Calculated properties

Task: estimate the r²SCAN with semicore states result for a Zn atom (bonded to 4 O at 1.92 to 2.11 Å) in amorphous In-Zn oxide (In:Zn = 1:5) (defect-free, quenched sample 1) (remark: such values missed their lab check; a learned potential made the glass).
Answer: zinc-67 quadrupolar coupling C_Q 30.3 MHz

Q: What does HSE06 on r²SCAN geometries give for a Zn atom (bonded to 4 O and 1 H; to 4 O without the defect; 1.90 Å from the defect) at an O vacancy holding one H (charge +1; as H on metal; the missing O was bonded to 2 In, 1 Ga and 1 Zn; nearest metals Ga at 1.8 Å, Zn at 2.0 Å, In at 2.5 Å, In at 3.1 Å and In at 3.7 Å) in InGaZnO4 (amorphous, low density, 5.24 g/cm³) (remark: such values missed their lab check; a learned potential made the glass)?
A: The zinc-67 quadrupolar coupling C_Q is 34.5 MHz.